Crystal	Symmetry	Theory	Result
potassium gold iodide KAuI6	P-1, no. 2	r2SCAN+rVV10	nearest-neighbour Au–I distance 2.65 Å; d_NN(I–I) 2.81 Å; nearest-neighbour K–I distance 3.57 Å
intermetallic Cr2Pd6Pt	Fmmm, no. 69	r²SCAN	nearest-neighbour Cr–Pd distance 2.69 Å; nearest-neighbour Pd–Pt distance 2.72 Å